Calculated properties

baddeleyite-type hafnia, N_{i}, net spin 0 μB at charge +1 and 1 μB at charge 0, in a metastable form at charge +1
functional: DD-r2SCAN
remark: a lower electronic state was found; one vibration describes it poorly; from an extrapolated curve; such barriers missed their lab check, and real ones can be far lower
classical capture barrier from the configuration-coordinate curves (electron capture at charge +1): 0.14 eV

β-silicon nitride in P63/m, Ag_{Si}, net spin 3 μB at charge 0 and 2 μB at charge -1
functional: HISS
remark: from an extrapolated curve; such barriers missed their lab check, and real ones can be far lower
classical capture barrier from the configuration-coordinate curves (hole capture at charge -1): 0.14 eV

diamond cubic silicon in Fd-3m, Cd_{i}, net spin 1 μB at charge +1 and 0 μB at charge 0, in a metastable form at charge +1
functional: HSE06 hybrid DFT
remark: one charge is never the lowest (negative U); one vibration describes it poorly; such barriers missed their lab check, and real ones can be far lower
classical capture barrier from the configuration-coordinate curves (hole capture at charge 0): 0.17 eV

4H-SiC in P63mc, Co on Si's site, on the hexagonal site of Si, net spin 1 μB at charge 0 and 2 μB at charge -1, in a metastable form at charge -1
functional: HISS
remark: from an extrapolated curve; such barriers missed their lab check, and real ones can be far lower
classical capture barrier from the configuration-coordinate curves (hole capture at charge -1): 0.90 eV

IGZO in P2/m, Al_{Zn}-V_{O} associate, with its cations ordered, on the O site with 3 In + 1 Zn neighbours at a mean 2.12 Å, net spin 1 μB at charge +2 and 0 μB at charge +1, in a metastable form at charge +1
functional: r2SCAN meta-GGA
remark: one charge is never the lowest (negative U); the pair isn't bound at some charges; such barriers missed their lab check, and real ones can be far lower
classical capture barrier from the configuration-coordinate curves (electron capture at charge +2): 0.05 eV
Marcus capture barrier (electron capture at charge +2): 0.06 eV
classical capture barrier from the configuration-coordinate curves (hole capture at charge +1): 0.14 eV
Marcus capture barrier (hole capture at charge +1): 0.24 eV

beta-Ga2O3 in C2/m, Tc on Ga's site, on the Ga site with 6 O neighbours at a mean 2.00 Å, net spin 2 μB at charge +2 and 3 μB at charge +1
functional: HISS
remark: the carrier changes its orbital on the way; the host also self-traps holes; from an extrapolated curve; such barriers missed their lab check, and real ones can be far lower
classical capture barrier from the configuration-coordinate curves (hole capture at charge +1): 0.00 eV

alpha-quartz silicon dioxide, N_{i}, net spin 0 μB at charge -1 and 1 μB at charge -2, in a metastable form at charge -1
functional: HISS
remark: a lower electronic state was found; one charge is never the lowest (negative U); one vibration describes it poorly; such barriers missed their lab check, and real ones can be far lower
classical capture barrier from the configuration-coordinate curves (electron capture at charge -1): 0.59 eV

zincblende Si0.5Ge0.5, Cd_{Si}, an ordered alloy, net spin 1 μB at charge -1 and 0 μB at charge -2
functional: r2SCAN meta-GGA
remark: less sure for a partly filled level; the carrier changes its orbital on the way; such barriers missed their lab check, and real ones can be far lower
classical capture barrier from the configuration-coordinate curves (electron capture at charge -1): 0.25 eV
Marcus capture barrier (electron capture at charge -1): 0.52 eV
Marcus capture barrier (hole capture at charge -2): 0.80 eV

bixbyite indium(III) oxide, Al_{In}, on the In site with 6 O neighbours at a mean 2.19 Å, net spin 1 μB at charge +1 and 0 μB at charge 0, in a metastable form at charge 0
functional: HSE06 hybrid DFT
remark: the host also self-traps holes; from an extrapolated curve; such barriers missed their lab check, and real ones can be far lower
classical capture barrier from the configuration-coordinate curves (hole capture at charge 0): 0.04 eV
Marcus capture barrier (hole capture at charge 0): 0.08 eV

wurtzite GaN in P63mc, Be on Ga's site, net spin 1 μB at charge 0 and 0 μB at charge -1
functional: HSE06 hybrid DFT
remark: this level is far from its measurements; such barriers missed their lab check, and real ones can be far lower
classical capture barrier from the configuration-coordinate curves (electron capture at charge 0): 1.22 eV

wurtzite aluminum nitride, Sn_{Al}, net spin 1 μB at charge 0 and 0 μB at charge -1
functional: HISS
remark: one charge is never the lowest (negative U); one vibration describes it poorly; such barriers missed their lab check, and real ones can be far lower
classical capture barrier from the configuration-coordinate curves (electron capture at charge 0): 0.01 eV
Marcus capture barrier (electron capture at charge 0): 0.01 eV
Marcus capture barrier (hole capture at charge -1): 1.93 eV